Crystal, System, Functional, Remark, Average interatomic distance in the bonds that stretch [Å]
(101)-oriented alpha-cristobalite SiO2 with 4.9 Q3 Si-OH surface sites per nm², "band of the S-H stretch of SH bonded to Hf (one mode per cell) at the reacting site after the step O-Hf(OMe)3* + H2S → O-Hf(OMe)2(SH)* + MeOH (earlier: Hf(OMe)4 monomer binds at O-H and loses OMe as MeOH), computational cell 1.6 nm² in area", PBEsol, the product may have lower forms, 1.355